DFT results

Within PET-OMat-S (machine-learned potential), neutral C on the Sn site (site 1 of 2) in Sn2Si7C in P1 (30-atom cell, μi = μi(pure element)) is found to have a formation energy of 0.88 eV.
Within r²SCAN, neutral Hf on the Zr site in ordered Hf0.5Zr0.5 in P-6m2 (in the hafnium-rich limit, using a cell of 36 atoms) is found to have a formation energy of 0.01 eV.
Within PBE, a neutral Si interstitial in fluorite-type CoSi2 in Fm-3m (48-atom cell, Co-rich) (remark: doubtful) is found to have a formation energy of 1.88 eV.
The neutral Hf vacancy in Zr2HfSiO8 in Cmmm (48-atom cell, μi = μi(pure element)) was studied in PBEsol (remark: doubtful: it includes the strain energy of another functional's geometry), where its formation energy equals 14.95 eV.
The neutral Cd vacancy in ordered Mg0.5Cd0.5Te in P3m1 (36-atom cell, μi = μi(pure element)) was studied in LDA, where its formation energy equals 2.77 eV.
Within PBE, the neutral N vacancy (next to 6 Sc) in YSc5N6 in C2/m (36-atom cell, μi = μi(pure element)) (remark: doubtful: it includes the strain energy of another functional's geometry) is found to have a formation energy of 3.73 eV.
The neutral O vacancy (site 2 of 6) in ordered Al1.5Ga0.5O3 in Cm (40-atom cell, μi = μi(pure element)) was studied in r2SCAN+D3(BJ)-ATM, where its formation energy equals 6.87 eV.
Within PBE, the neutral Si vacancy (4-fold site) in Si2CGe in P3m1 (36-atom cell, μi = μi(pure element)) (remark: doubtful) is found to have a formation energy of -1.31 eV.